Computed values

Q: What does rev-vdW-DF2 give for TeAs₂ [P3̄m1, no. 164] (at 1 gigapascals)?
A: The volume per atom is 25 Å^3/atom.

Q: What does vdW-DF-C09 give for Co₅MoTaW [Cm, no. 8] (using the WTaMoRu₅ cell parameters)?
A: The density of electronic states g(E) within roughly 0.2 eV on either side of the Fermi level is 1.218 states/eV per atom and the highest spin magnetic moment among all atomic sites is 0.002 μB.